{"compound": "first-formed intermediate in the aqueous reaction of HF2⁻ with the GeSn model cluster GeF3-SnH3 that breaks the germanium–tin bond", "system": "3 further explicit waters, etchant at 1 mol/L, associative path; at this point: adduct", "method": "ωB97M-V/SMD//B3LYP-D4", "Wiberg bond index of the Ge–Sn bond to the leaving group": 0.86, "intrinsic atomic orbital partial charge on the central germanium atom [e]": 1.38, "IAO atomic charge on the departing Sn atom [e]": 0.58}
{"compound": "the second transition state in the aqueous cleavage of the Ge-Sn bond of GeF3-SnH3 (a cluster model of GeSn) by HF2⁻", "system": "3 further explicit waters, etchant at 1 mol/L, associative path; at this point: Ge-F forms and H transfer", "method": "ωB97M-V/SMD//B3LYP-D4", "Wiberg bond index of the Ge–Sn bond to the leaving group": 0.87, "intrinsic atomic orbital partial charge on the central germanium atom [e]": 1.40, "IAO atomic charge on the departing Sn atom [e]": 0.55, "Ge-F Wiberg bond order (forming bond)": 0.16}
{"compound": "third transition state in the aqueous cleavage of the Ge-Sn bond of GeF3-SnH3 (a cluster model of GeSn) by F⁻", "system": "3 further explicit waters, etchant at 1 mol/L, associative path; at this point: Ge-Sn breaks", "method": "ωB97M-V/SMD//B3LYP-D4", "Wiberg bond index of the Ge–Sn bond to the leaving group": 0.05, "intrinsic atomic orbital partial charge on the central germanium atom [e]": 1.93, "IAO atomic charge on the departing Sn atom [e]": -0.16}